intermetallic V2MnPd8, slab model of the (100) surface, about 13 Å thick (on the ordered crystal's own axes) | HSE06 | calculated E_gap: 0.00 eV
(0 0 1) intermetallic Ag2In surface (space group Cmcm), 7.2 Å film | r2SCAN | calculated E_gap: 0.00 eV
cobalt zinc boride Co2ZnB (space group P21/m) | HSE06 | calculated E_gap: 0.00 eV
chalcopyrite Ga0.5Al0.5As | HSE06 | calculated E_gap: 2.08 eV
Rb2LiAlH6 (space group Fm-3m), (110) surface, 11.3 Å film | PBEsol | calculated E_gap: 2.11 eV
(10-10) intermetallic La6In2Al surface (space group P-62m), 21.9 Å film | HSE06 | calculated E_gap: 0.00 eV
(11-20) intermetallic CoAu2AgIn surface (space group P3m1), 4.3 Å film | HISS | calculated E_gap: 0.00 eV
Cu2GeSe3 (space group Cmc21), (100) surface, 17.5 Å film | HSE06 | calculated E_gap: 1.21 eV; vs observed: bulk Cu2GeSe3 (Imm2): band gap = 0.78 eV (direct)
titanium vanadium oxide TiVO4 (space group Pmc21), (0 1 0) face, 8.7 Å film | BEEF-vdW | calculated E_gap: 0.00 eV
intermetallic Ni2Cu2Al3 (space group R3m) | PBEsol+DMFT | calculated E_gap: 0.00 eV
RhGa4 (space group P-421c), (001) surface, 9.7 Å film | PBEsol | calculated E_gap: 0.00 eV
aluminum sulfide Al5S8 (space group F-43m), (0 0 1) face, 14.7 Å film | HSE06 | calculated E_gap: 0.00 eV
(1 1 0) intermetallic Ag2Cu3Al8 surface (space group Cmmm), 13.7 Å film | HSEsol | calculated E_gap: 0.00 eV
intermetallic LaPtNi3Pd (space group Imma) | PBEsol | calculated E_gap: 0.00 eV
vanadium nickel germanide VNiGe (space group Pnma) | HSEsol | calculated E_gap: 0.00 eV
Pd3Te2 (space group R32), (0001) surface, 10.6 Å film | r2SCAN+rVV10 | calculated E_gap: 0.00 eV